First-principles data

The recoil ejection of GeH from the surface of H-terminated Si0.5Ge0.5(100)-(2×1) (one H per dimer atom) (kick 25° from the outward normal at a random open azimuth to the group GeH as a whole, which has 2 Ge-Ge and 1 Ge-Si bonds to the surface and whose Ge lies 1.45 Å below the highest atom, 1.22 nm² cell at 0 K, one trajectory after a recoil of 8.49 eV) was studied in r2SCAN molecular dynamics, where its kinetic energy of the GeH along the normal (at 12.76 fs) equals 6.11 eV, its kinetic energy of the GeH along the normal (at 25.32 fs) equals 4.49 eV, its kinetic energy of the GeH along the normal (at 42.85 fs) equals 2.78 eV, its kinetic energy of the GeH along the normal (at 62.13 fs) equals 1.85 eV, its kinetic energy of the GeH along the normal (at 87.62 fs) equals 1.17 eV and its kinetic energy of the GeH along the normal (at 119.79 fs) equals 0.79 eV.